First-principles data

According to r2SCAN meta-GGA, a gold dopant on an aluminum site (AuAl) in G-phase Al12Mn (with 2.08% gold) has a density of states within about 0.4 eV of the Fermi energy of 0.294 states/eV per atom.
According to BEEF-vdW, an antimony dopant on a niobium site (SbNb) in MoNbSe8Ta2 (P-6m2) (on 1 of 4 sublattice sites) (remark: doubtful: it includes the strain energy of another functional's geometry) has a substitutional energy of 3.62 eV.
According to DFT (PBEsol), a SSe2Zn3(010) slab (Cc) (film 11.8 angstroms in thickness) has a valence band maximum below the vacuum level of 5.74 eV.
At the r²SCAN+rVV10 level, a CoIr2Sc3(010) slab (Cmmm) (film 6.7 angstroms in thickness) (remark: doubtful) shows a magnetization M of 0.14 Bohr magnetons per atom.